First-principles data

With HSE06 hybrid DFT, we obtain for a neutral Nb-on-V antisite (site 1 of 4) in ZrNb3V8 in P3m1 (36-atom cell) an average DOS within approximately ±0.4 eV of the Fermi level of 0.924 states/eV per atom.